Computed values

CCSD(T)-corrected RPA+rSE//r²SCAN+rVV10 predicts that pyridine adsorbed on α-quartz SiO2(0001) with 9.7 geminal silanols per nm² (coverage 0.70 per nm², intact) (remark: this method missed its lab check) has an adsorption energy E_ads (negative = exothermic) of -0.57 eV.